First-principles data

Ca2In2S5 (space group P-3m1, no. 164) (+1.6% biaxial strain in the (0001) plane, other dimensions held) was studied in vdW-DF2 (remark: without LO-TO splitting), where its highest optical phonon frequency at Γ equals 358 cm⁻¹.